Computed values

Task: estimate the r²SCAN on HSE06 geometries result for a Cd substitutional on Si (Cd(Si)) in 4H-carborundum [P6₃mc, hexagonal] (4H polytype, charge 0, spin 1, on the hexagonal site of Si, about Cs symmetry, nucleus: Si with 4 C at 1.83 to 1.90 Å, 1.83 Å from the atom with the most spin, mean of 2 alike).
Answer: atomic spin population (Voronoi partitioning) -0.001 electrons

Task: estimate the r²SCAN on HSE06 geometries result for a La–Nb defect pair (La(Hf)–Nb(Hf)) in monoclinic hafnium(IV) oxide (charge -1, spin 1/2, about C1 symmetry, nucleus: La with 7 O at 2.25 to 2.44 Å, part of the defect, 3.34 Å from the atom with the most spin).
Answer: atomic spin population (Voronoi partitioning) 0.002 electrons

Q: What does PBEsol on HSE06 geometries give for a Se–Sn defect pair (Se(Si)–Sn(Si)) in c-elemental silicon (charge +1, spin 1/2, about C3v symmetry, nucleus: Se with 3 Si at 2.51 Å and 1 Sn at 2.71 Å, part of the defect, 2.51 Å from the atom with the most spin) (remark: probably depends on the cell's size)?
A: The atomic spin population (Voronoi partitioning) is 0.038 electrons.

Q: What does r²SCAN on HSE06 geometries give for a P-on-Ga antisite (P(Ga)) in zinc-blende gallium monophosphide [F-43m, cubic] (charge -1, spin 1/2, about C3v symmetry, nucleus: Ga with 4 P at 2.32 to 2.38 Å, 4.66 Å from the atom with the most spin, mean of 3 alike)?
A: The atomic spin population (Voronoi partitioning) is 0.002 electrons.

Task: estimate the HSE result for a Cl–F defect pair (Cl(O)–F(O)) in m-zirconium(IV) oxide (charge -1, spin 1/2, on the O site with 3 Zr at a mean 2.09 Å and the O site with 3 Zr at a mean 2.09 Å, about C1 symmetry, nucleus: F with 3 Zr at 2.16 to 2.35 Å, part of the defect, 4.63 Å from the atom with the most spin) (remark: this charge is never the stable one).
Answer: atomic spin population (Voronoi partitioning) 0.001 electrons